Calculated properties

Within r²SCAN on HSE06 geometries, an Ir substitutional on Ga in GaAs (charge 0, spin 1, about Cs symmetry, nucleus: As with 1 Ir at 2.41 Å and 3 Ga at 2.46 to 2.47 Å, 2.41 Å from the atom with the most spin) (remark: the ground state is unsure) is found to have a ⁷⁵As nuclear quadrupole coupling constant of -18.4 MHz and a net unpaired spin inside the atomic Voronoi polyhedron of 0.155 electrons.